With ωB97X-D3(BJ), we obtain for gaseous GeH2(OH2) (name: aquadihydridogermanium) a shortest centre–ligand Ge–H bond distance of 1.589 Å, a center-to-ligand d_max(Ge–H) of 1.599 Å, a r(Ge-O) of 2.252 Å, an angle subtended at Ge by two H atoms of 92 degrees, a θ_min(H–Ge–O) of 85 degrees and a largest hydrogen–germanium–oxygen bond angle of 86 degrees.

With ωB97X-D3(BJ), we obtain for gaseous GeH3I⁻ (doublet, anion of: iodogermane) a shortest centre–ligand Ge–H bond distance of 1.560 Å, a center-to-ligand d_max(Ge–H) of 1.593 Å, a r(Ge-I) of 3.050 Å, a smallest angle between two Ge–H bonds at the same Ge atom of 102 degrees, a largest H–Ge–H bond angle of 104 degrees and a θ_min(H–Ge–I) of 99 degrees.